{"formula": "amorphous SiO2 film surface with an areal OH density of 4.1/nm²", "case": "RuO4 adsorbed on a full inhibitor layer of octylphosphonic acid (bound by OctPO3H2 + OH* → PC8H18O3* + H2O; 4.1 per nm²), less one molecule per cell,, surface cell area 1.45 nm², p = 10 Pa", "xc": "transition-state theory on HSE06-D3(BJ)//r2SCAN+rVV10", "remark": "not checked against measurements; one patch of a glass that a learned potential made; the reference layer relaxed to a lower form; the slab has a lower form; with estimated vibrations", "log₁₀ of the equilibrium fractional surface coverage of the undissociated molecule at 250 °C, reactions excluded": -6.7}